First-principles data

At the HSE06 on r2SCAN geometries level, an O atom (bonded to 4 In; 3.05 Å from the defect) (the lower in coupling of 2 such) at an O vacancy holding two H (charge +2; as one H on metal and a hydroxyl; the missing O was bonded to 3 In; nearest metals In at 1.8 Å, In at 2.2 Å, In at 2.3 Å, In at 3.7 Å and In at 3.7 Å) in a-InGaO (In:Ga = 3:1) (remark: such values missed their lab check; a learned potential made the glass) shows a quadrupole coupling C_Q of ¹⁷O of -2.89 MHz.
According to DFT (r2SCAN), an O atom (bonded to 2 In, 1 Ga and 1 Zn; 2.99 Å from the defect) at an O vacancy (charge +2; the missing O was bonded to 2 In and 2 Ga; nearest metals Ga at 2.0 Å, Ga at 2.3 Å, In at 2.5 Å, In at 2.5 Å and Ga at 3.0 Å) in InGaZnO4 (amorphous, quench rate = 3 K/ps) (remark: such values missed their lab check; a learned potential made the glass) has a quadrupole coupling C_Q of ¹⁷O of -1.25 MHz and a field-gradient asymmetry η of 0.35.
According to DFT (r2SCAN), an O atom (bonded to 2 Ga and 2 Zn at 1.99 to 2.05 Å) in amorphous indium gallium zinc oxide with an atomic ratio of In:Ga:Zn = 1:3:6 (defect-free quenched configuration #4) (remark: such values missed their lab check; a learned potential made the glass) has a quadrupole coupling C_Q of ¹⁷O of 3.59 MHz and a field-gradient asymmetry η of 0.49.
According to HSE06 on r2SCAN geometries, an O atom (bonded to 2 Ga and 2 Zn; 3.59 Å from the defect) at an O vacancy (charge +2; the missing O was bonded to 1 In and 3 Ga; nearest metals Ga at 2.2 Å, In at 2.3 Å, Ga at 2.5 Å, Ga at 2.6 Å and Ga at 3.0 Å) in amorphous indium gallium zinc oxide with an atomic ratio of In:Ga:Zn = 1:3:2 (remark: such values missed their lab check; a learned potential made the glass) has a quadrupole coupling C_Q of ¹⁷O of 3.84 MHz.
According to HSE06 on r2SCAN geometries, an O atom (bonded to 1 In, 2 Ga and 1 Zn; 3.53 Å from the defect) at interstitial H (charge -1; as a hydroxyl; nearest metals Ga at 2.5 Å, Ga at 2.6 Å, Ga at 2.9 Å, Ga at 3.0 Å and Zn at 3.2 Å) in amorphous In-Ga-Zn oxide (In:Ga:Zn = 1:2:1) (remark: such values missed their lab check; a learned potential made the glass; metals trap two of the electrons, and in HSE06 such forms are almost never as stable as charge +1) has a quadrupole coupling C_Q of ¹⁷O of -2.63 MHz.
At the HSE06 on r2SCAN geometries level, an O atom (bonded to 2 Ga and 1 Zn; 3.87 Å from the defect) at interstitial H (charge -1; as a hydroxyl; nearest metals Ga at 2.3 Å, Zn at 2.8 Å, Ga at 3.0 Å, Ga at 3.1 Å and Ga at 3.1 Å) in a-GaZnO (Ga:Zn = 5:1) (remark: such values missed their lab check; a learned potential made the glass; metals trap two of the electrons, and in HSE06 such forms are almost never as stable as charge +1) shows a quadrupole coupling C_Q of ¹⁷O of 6.00 MHz.
According to LAK on r2SCAN geometries, an O atom (bonded to 4 Zn; 2.86 Å from the defect) at interstitial H (charge -1; as H on metal; nearest metals Zn at 1.7 Å, Zn at 1.8 Å, In at 2.7 Å, Zn at 2.7 Å and Zn at 2.9 Å) in a-InZnO (In:Zn = 1:3) (remark: such values missed their lab check; a learned potential made the glass; usually not the lowest form at this charge; the sign means little, as η is near 1) has a quadrupole coupling C_Q of ¹⁷O of -2.16 MHz.
According to HSE06 on r2SCAN geometries, an O atom (bonded to 2 In and 1 Ga; to 3 In and 1 Ga without the defect; 2.47 Å from the defect) at an O vacancy holding one H (charge +1; as H on metal; the missing O was bonded to 2 In and 1 Ga; nearest metals In at 2.1 Å, In at 2.4 Å, Zn at 2.6 Å, Ga at 2.7 Å and Zn at 3.1 Å) in amorphous indium gallium zinc oxide with an atomic ratio of In:Ga:Zn = 2:1:1 (remark: such values missed their lab check; a learned potential made the glass) has a quadrupole coupling C_Q of ¹⁷O of -4.49 MHz.
At the DFT (r2SCAN) level, an O atom (bonded to 4 In; to 3 In without the defect; 2.85 Å from the defect) at an O vacancy holding two H (charge 0; as two H on metals; the missing O was bonded to 3 In and 1 Zn; nearest metals In at 2.1 Å, In at 2.2 Å, Zn at 2.3 Å, In at 3.1 Å and In at 3.2 Å) in amorphous In-Ga-Zn oxide (In:Ga:Zn = 10:1:1) (remark: such values missed their lab check; a learned potential made the glass; the sign means little, as η is near 1) shows a quadrupole coupling C_Q of ¹⁷O of 2.06 MHz and a field-gradient asymmetry η of 0.91.
According to DFT (r2SCAN), an O atom (bonded to 2 In and 2 Zn; 3.36 Å from the defect) at an O vacancy holding two H (charge +2; as one H on metal and a hydroxyl; the missing O was bonded to 2 In and 2 Zn; nearest metals Zn at 2.0 Å, In at 2.1 Å, In at 2.6 Å, Zn at 3.0 Å and Zn at 3.0 Å) in a-InZnO (In:Zn = 1:2) (remark: such values missed their lab check; a learned potential made the glass) has a quadrupole coupling C_Q of ¹⁷O of 2.44 MHz and a field-gradient asymmetry η of 0.85.
According to HSE06 on r2SCAN geometries, an O atom (bonded to 1 In and 2 Ga; 3.49 Å from the defect) at interstitial H (charge +1; as a hydroxyl; nearest metals Zn at 2.4 Å, Ga at 2.5 Å, In at 2.6 Å, In at 2.9 Å and Ga at 3.0 Å) in amorphous In-Ga-Zn oxide (In:Ga:Zn = 3:2:1) (remark: such values missed their lab check; a learned potential made the glass) has a quadrupole coupling C_Q of ¹⁷O of 4.75 MHz.
According to DFT (r2SCAN), an O atom (bonded to 3 Ga; 2.58 Å from the defect) at an O vacancy (charge +2; the missing O was bonded to 3 Ga; nearest metals Ga at 2.0 Å, Ga at 2.1 Å, Ga at 2.5 Å, In at 3.0 Å and Ga at 3.3 Å) in a-InGaO (In:Ga = 1:5) (remark: such values missed their lab check; a learned potential made the glass) has a quadrupole coupling C_Q of ¹⁷O of 7.07 MHz and a field-gradient asymmetry η of 0.41.
According to HSE06 on r2SCAN geometries, an O atom (bonded to 3 In and 1 Ga; 3.66 Å from the defect) at an O vacancy (charge +2; the missing O was bonded to 3 In; nearest metals In at 1.9 Å, In at 2.3 Å, In at 2.4 Å, In at 3.1 Å and Ga at 3.2 Å) in a-InGaO (In:Ga = 1:1) (remark: such values missed their lab check; a learned potential made the glass) has a quadrupole coupling C_Q of ¹⁷O of 3.48 MHz.
According to DFT (r2SCAN), an O atom (bonded to 2 In and 2 Ga; 3.24 Å from the defect) at interstitial H (charge -1; as a hydroxyl; nearest metals Zn at 2.3 Å, Zn at 2.5 Å, In at 2.5 Å, In at 2.8 Å and Ga at 3.0 Å) in amorphous In-Ga-Zn oxide (In:Ga:Zn = 3:1:1) (remark: such values missed their lab check; a learned potential made the glass; metals trap two of the electrons, and in HSE06 such forms are almost never as stable as charge +1; includes a lasting rearrangement of the glass) has a quadrupole coupling C_Q of ¹⁷O of -1.63 MHz and a field-gradient asymmetry η of 0.83.
According to HSE06 on r2SCAN geometries, an O atom (bonded to 4 Zn at 1.88 to 2.11 Å) in a-GaZnO (Ga:Zn = 1:5) (defect-free quenched configuration #2) (remark: such values missed their lab check; a learned potential made the glass; the sign means little, as η is near 1) has a quadrupole coupling C_Q of ¹⁷O of 2.03 MHz.
According to DFT (r2SCAN), an O atom (bonded to 4 Zn; 3.25 Å from the defect) at an O vacancy (charge +2; the missing O was bonded to 1 Ga and 3 Zn; nearest metals Zn at 1.8 Å, Zn at 2.3 Å, Zn at 2.3 Å, Ga at 2.3 Å and Ga at 3.2 Å) in amorphous indium gallium zinc oxide with an atomic ratio of In:Ga:Zn = 1:1:4 (remark: such values missed their lab check; a learned potential made the glass; includes a lasting rearrangement of the glass) has a quadrupole coupling C_Q of ¹⁷O of -1.85 MHz and a field-gradient asymmetry η of 0.80.